DFT results

Cr3O8Si in Pmmm
functional: LDA
magnetic moment: 0.50 μB/atom

AsIn2P in P-4m2, +2% (110) biaxial strain
functional: GGA-PBE
out-of-plane strain normal to (110): -2.162 %